Computed values

* gaseous WCl5(NHtBu), name: (tert-butylamido)pentachlorotungsten: ωB97M-V//ωB97X-D3(BJ) energy change of the anion on relaxation from the neutral geometry -0.27 eV